Calculated properties

AlAs (Cmcm); DFT-LDA; electronic DOS in a window of about ±0.2 eV centered on the Fermi energy 0.421 states/eV per atom
Co₄IrTi (F4̄3m), +1.2% axial strain in the [001] direction; DFT (PBEsol); calculated band-gap energy 0.00 eV
C₇H₇IN₂S (P1̄), pressurized to 2 GPa; HSE06+D3; V/N 11.1 Å^3/atom
Co₄WTi₅ (P4/mmm); DFT (PBEsol); lowest optical-branch frequency at the BZ center (negative for an imaginary mode) 56.05 cm^-1